At the r²SCAN+rVV10 level, Sb2B3N3 (P321) shows a density of 3.72 g/cm³, an energy above competing phases of 56 meV/atom and a cohesive energy of 5.86 eV/atom.